Simulation summary

- gas-phase reaction Ni(Me-amd)2 → NiH(Me-amd) + CH3NC(CH3)NCH2, Me-amd: N,N'-dimethylacetamidinate: r²SCAN+rVV10//ωB97M-V (remark: the same calculation in ωB97M-V missed its lab check on main-group barriers; the saddle lies below the separated products; a bond opens before this saddle, over an unknown barrier; the products need a change of spin) ΔH‡_298 (single step) 110.3 kJ/mol
- gas-phase reaction AlHI2 → AlI + HI: RPBE//PBE0-D3(BJ) (remark: the same calculation in ωB97M-V missed its lab check on main-group barriers) ΔH‡_298 (single step) 196.6 kJ/mol
- the gas-phase reaction GaH2(OEt) → GaH3 + MeCHO: ωB97M(2)//PBE0-D3(BJ) (remark: not checked against measurements; the saddle lies below the separated products) ΔH^‡(298 K), single step 126.3 kJ/mol
- gas-phase reaction InH2Et → InH + C2H6: r²SCAN-D4//PBE0-D3(BJ) (remark: not checked against measurements) ΔH^‡(298 K), single step 207.9 kJ/mol